Q: What does HSE06 + SOC give for negative charge carriers (e⁻) in BaSrYNbO6 (P-1)?
A: The thermopower S with 1e+18 carriers/cm³ at 900 K is -761 μV/K, the thermopower S with 1e+19 carriers/cm³ at 900 K is -563 μV/K, the thermopower S with 1e+20 carriers/cm³ at 900 K is -366 μV/K and the thermopower S with 1e+21 carriers/cm³ at 900 K is -177 μV/K.

Q: What does HSE06 + SOC give for ZnIr2Se4 (Fd-3m)?
A: The number density of carriers of each sign without doping at 900 K is 2e+16 cm^-3.

Task: estimate the HSE06 + SOC result for negative charge carriers (e⁻) in C6H12Cl2GeSe2 (Cmc21).
Answer: thermopower S with 1e+18 carriers/cm³ at 600 K -694 μV/K, thermopower S with 1e+19 carriers/cm³ at 600 K -496 μV/K, thermopower S with 1e+20 carriers/cm³ at 600 K -300 μV/K and thermopower S with 1e+21 carriers/cm³ at 600 K -118 μV/K

Q: What does r²SCAN give for KH4C2PO6 (P21) (remark: without LO-TO splitting)?
A: The highest Γ-point phonon frequency is 3113 cm-1.

Task: estimate the r2SCAN + SOC result for negative charge carriers (e⁻) in Cu2BeSnTe4 (copper beryllium tin telluride) (I-4) (remark: The undoped crystal's own electrons and holes change the coefficient by 10 μV/K or more up to 10¹⁸ per cm³ at 300 K, up to 10¹⁹ at 600 K and up to 10²⁰ at 900 K, and the second set's often at heavier doping and lower temperature too. Those values hang on the gap, and on giving electrons and holes the same relaxation time. r2SCAN usually makes a gap too narrow. HSE06 gives these bands a gap of 0.57 eV).
Answer: thermopower S with 1e+18 carriers/cm³ at room temperature -217 μV/K, thermopower S with 1e+19 carriers/cm³ at room temperature -199 μV/K, thermopower S with 1e+20 carriers/cm³ at room temperature -82 μV/K and thermopower S with 1e+21 carriers/cm³ at room temperature -28 μV/K

Task: estimate the r2SCAN+rVV10 result for Pt2SnSe6 (platinum tin selenide) (C2/m) (at 600 K).
Answer: frequency at 50% cumulative lattice thermal conductivity 53 cm-1 and frequency at 90% cumulative lattice thermal conductivity 110 cm-1

Task: estimate the r2SCAN + SOC result for p-type transport in RbNbB2O6 (Pmn21).
Answer: thermopower S with 1e+18 carriers/cm³ at room temperature 714 μV/K, thermopower S with 1e+19 carriers/cm³ at room temperature 515 μV/K, thermopower S with 1e+20 carriers/cm³ at room temperature 318 μV/K and thermopower S with 1e+21 carriers/cm³ at room temperature 125 μV/K

Task: estimate the r²SCAN result for calcium diantimonide (P21/m).
Answer: T_c (μ* = 0.10) 1.6 K and T_c (μ* = 0.16) 0.64 K

Q: What does r2SCAN + SOC give for electrons in elpasolite K2NaScF6 (Fm-3m) (remark: The electrons are so heavy that they may hop rather than move in bands, which the calculation assumes)?
A: The maximum PF/τ at room temperature is 10 ×10¹⁰ W/(m K² s), the maximum PF/τ at 600 K is 8.1 ×10¹⁰ W/(m K² s) and the maximum PF/τ at 900 K is 7.3 ×10¹⁰ W/(m K² s).

Task: estimate the r2SCAN+rVV10 result for AgInSeS (Cc).
Answer: phonon cutoff frequency 335 cm-1, highest long-wavelength LO phonon frequency ω_LO 335 cm-1, arithmetic mean of the phonon frequencies 148 cm-1, Debye characteristic temperature from the first moment of the phonon spectrum 284 K, largest gap in the vibrational density of states (VDOS) 40 cm-1 and E_ZPE 27.5 meV atom⁻¹

Q: What does r²SCAN give for Dy3CoGaSe7 (dysprosium cobalt gallium selenide) (P63)?
A: The phonon cutoff frequency is 278 cm-1, the highest long-wavelength LO phonon frequency ω_LO is 278 cm-1, the arithmetic mean of the phonon frequencies is 133 cm-1, the Debye characteristic temperature from the first moment of the phonon spectrum is 256 K, the largest gap in the vibrational density of states (VDOS) is 37 cm-1 and the E_ZPE is 24.8 meV atom⁻¹.

Task: estimate the r2SCAN + SOC result for holes in BaYSe2F (P4/mmm).
Answer: (S²σ/τ)_max at room temperature subject to abs(S) ≥ 100 μV/K 4.1 ×10¹⁰ W/(m K² s)